DFT results

Formula & Symmetry & System & Theory & Remark & Result \\
\hline
Fe$_3$Sr$_4$LiO$_{12}$ & Im$\bar{3}$m & $\mathrm{Va_{O}}^{×}$ center (next to 2 Fe), 40-atom cell & HSE06 & doubtful & net spin moment of the cell 22 μB \\
CrMgF$_6$ & R$\bar{3}$ & $\mathrm{In_{Cr}}$ center, 1 in 4 & r2SCAN & - & net spin moment of the cell 5 μB; largest spin moment on one atom 1.495 μB \\